Calculations on C49 HfSi2 (Cmcm) with DFT-PBEsol yield an electronic density of states near the Fermi level (within about 0.4 eV) of 0.276 states/eV per atom.